trigonal Y2Ge2O5 in #164
functional: DFT (LDA)
computed direct band gap: 0.916 eV

monoclinic ZrHf2IrSi4 in #6
functional: DFT-PBEsol
average first-shell bond length around the Hf site: 2.951 angstrom